With r2SCAN on HSE06 geometries, we obtain for a Pt-for-Si substitution (PtSi) in 4H-SiC (4H polytype, charge +1, spin 1/2, on the hexagonal site of Si, about Cs symmetry, nucleus: C with 3 Si at 1.88 to 1.91 Å and 1 Pt at 2.01 Å, 2.01 Å from the atom with the most spin, mean of 2 alike) (remark: in a test radical the isotropic part was over 25% off the all-electron value) an isotropic ¹³C hyperfine coupling constant of 7.69 MHz and a ¹³C anisotropic hyperfine parameter b (A∥ = a + 2b) of 7.87 MHz.
With PBEsol on HSE06 geometries, we obtain for a substitutional Si atom next to the C self-interstitial (Si_C–C_i) in diamond (C) (charge +1, spin 1/2, about Cs symmetry, nucleus: C with 3 C at 1.30 to 1.40 Å, part of the defect, 1.3 Å from the atom with the most spin) an isotropic ¹³C hyperfine coupling constant of -14.5 MHz, a ¹³C anisotropic hyperfine parameter b (A∥ = a + 2b) of -0.31 MHz and an atomic spin population (Voronoi partitioning) of 0.024 electrons.